Computed values

compound & space group & case & functional & remark & conduction band minimum below the vacuum level [eV] & measured \\
\hline
(11$\bar{2}$0) ZrCaP$_2$ surface & R3m, rhombohedral & 7.6 Å thick film & DFT (LDA) & - & 4.0 & - \\
(010) SnGeSeTe surface & R3m, rhombohedral & 6.3 Å thick film & DFT-PBEsol & - & 4.2 & - \\
Cd3HgS2Se2 & R3m & (11-20) surface, 4.2 Å film & HSE12 & - & 3.6 & - \\
AlCuTe$_2$ & - & isolated sheet & DFT-PBEsol & - & 3.4 & - \\
NaTaOCl4 & C2/m & sheet, 2 layers & DFT (LDA) & doubtful: the cells may differ in a second way, such as a distortion that only some of them made, so their differences needn't come from the stated change & 5.0 & - \\
(001) TiRb$_2$Br$_4$I$_2$ surface & C2/m, monoclinic & 12.4 Å thick film & DFT (LDA) & - & 4.9 & - \\
BiSbSe$_2$Te & R3m, rhombohedral & isolated sheet, 1 ML & PBEsol+D3 & - & 4.6 & - \\
Pt4S3Se5 & Pm & sheet, 2 layers & HSE06+D3 & doubtful & 4.4 & - \\
(100) LiNa$_2$PSe$_4$ surface & I$\bar{4}$, tetragonal & 3.6 Å thick film & HISS & - & 3.0 & - \\
(110) LiO surface & Pnma, orthorhombic & 7.9 Å thick film & hybrid DFT (HSE06) & - & 1.4 & - \\
(100) BiAlSr$_2$O$_6$ surface & I4/m, tetragonal & 5.6 Å thick film & DFT-PBEsol & - & 4.3 & - \\
BaSrNCl & R3m & (11-20) surface, 3.9 Å film & optB88-vdW & - & 1.8 & - \\
PtSnHfSe$_6$ & Cm, monoclinic & isolated sheet, N = 2 layers & DFT (LDA) & - & 5.0 & - \\
(10$\bar{1}$0) AuYO$_2$ surface & P6$_3$/mmc, hexagonal & 12.2 Å thick film & DFT (r2SCAN) & - & 2.6 & - \\
(311) Cu$_2$O surface & Pn$\bar{3}$m, cubic & 6.4 Å thick film & DFT (r2SCAN) & - & 4.0 & Cu2O (cuprite, Pn-3m): electron affinity = 3.1 eV (300 K, approximate value) \\
(11$\bar{2}$0) CdO surface & P6$_3$/mmc, hexagonal & 9.6 Å thick film & OFR2 & - & 5.0 & - \\
(010) In$_2$RbCsO$_2$ surface & Cm, monoclinic & 3.6 Å thick film & HSE03+SOC & doubtful: the cells may differ in a second way, such as a distortion that only some of them made, so their differences needn't come from the stated change & 1.3 & - \\
Mg2SeTe & R-3m & (11-20) surface, 8.0 Å film & TASK & - & 2.1 & - \\
(100) PbFCl-type HoSF surface & - & 7.5 Å thick film & DFT (r2SCAN) & doubtful: the cell isn't fully relaxed & 5.0 & - \\
Sr2CrN3 & P-1 & (001) surface, 18.1 Å film & TASK & - & 1.5 & - \\
GaAl2N3 & - & (010) film, about 14 Å thick ({110} on the underlying cubic axes), with B for the outermost Al & HSEsol & - & 3.5 & - \\
CdHgZnSe3 & Cm & (010) surface, 10.5 Å film & SCAN+rVV10 & - & 4.5 & - \\
BiScSb$_2$Se$_6$ & - & neutral missing selenium atom (site 6 of 6) in a sheet, supercell size: 20 atoms & HSEsol & doubtful & 4.3 & - \\
Sr2Zr3O8 & C2/m & (110) surface, 11.2 Å film & hybrid DFT (HSE06) & - & 1.3 & - \\